According to r²SCAN, monoclinic Rb2CmO3 in C2/m has a n(Rb 4p) per atom summed over filled states of 5.9, a normalized first moment of the occupied Rb 4p projected density of states about EF of -10.75 eV, a Cm 6d electron count per atom (filled states) of 1.4, an occupied Cm 6d band center relative to the Fermi level of -2.81 eV, a Cm 5f electron count per atom (filled states) of 6.9 and an occupied Cm 5f band center relative to the Fermi level of -1.98 eV.
According to r²SCAN, tetragonal ScPd9Ga2 in P4/mmm has a n(Ga 4p) per atom summed over filled states of 1.9 and a normalized first moment of the occupied Ga 4p projected density of states about EF of -3.83 eV.
At the r²SCAN level, tetragonal CdZn(SeCN)4 in I-4 shows a n(N 2p) per atom summed over filled states of 3.8, a band center ε_2p − E_VBM of occupied N states of -4.10 eV, a n(Se 4p) per atom summed over filled states of 4.3 and a band center ε_4p − E_VBM of occupied Se states of -1.70 eV.
According to r²SCAN, hexagonal HoAgSn in P6_3mc has a n(Sn 5p) per atom summed over filled states of 3.3 and a normalized first moment of the occupied Sn 5p projected density of states about EF of -2.69 eV.
According to r²SCAN, monoclinic Ni6CuZn2 in C2/m has a n(Ni 3d) per atom summed over filled states of 8.9, a normalized first moment of the occupied Ni 3d projected density of states about EF of -1.83 eV, a n(Cu 3d) per atom summed over filled states of 9.8, a normalized first moment of the occupied Cu 3d projected density of states about EF of -3.06 eV, a n(Zn 3d) per atom summed over filled states of 10 and a normalized first moment of the occupied Zn 3d projected density of states about EF of -7.35 eV.
At the r²SCAN level, cubic SrIrGe in P2_13 shows a n(Ir 5d) per atom summed over filled states of 8.4, a normalized first moment of the occupied Ir 5d projected density of states about EF of -2.35 eV, a n(Ge 4s) per atom summed over filled states of 1.6, a normalized first moment of the occupied Ge 4s projected density of states about EF of -8.94 eV, a n(Ge 4p) per atom summed over filled states of 3.1 and a normalized first moment of the occupied Ge 4p projected density of states about EF of -3.14 eV.
According to r²SCAN, CuCoSiS4 in Imma has a n(Cu 3d) per atom summed over filled states of 9.7, a band center ε_3d − E_VBM of occupied Cu states of -2.31 eV, a n(Co 3d) per atom summed over filled states of 7.7, a band center ε_3d − E_VBM of occupied Co states of -2.09 eV, a n(Si 3p) per atom summed over filled states of 2.2 and a n(S 3p) per atom summed over filled states of 4.6.
At the r²SCAN+U level, trigonal NaAgNpCl6 in P-31c shows a n(Ag 4d) per atom summed over filled states of 9.9, a band center ε_4d − E_VBM of occupied Ag states of -1.30 eV, a n(Np 6d) per atom summed over filled states of 2.1, a n(Np 5f) per atom summed over filled states of 3.8, a band center ε_5f − E_VBM of occupied Np states of -1.20 eV and a n(Cl 3p) per atom summed over filled states of 5.4.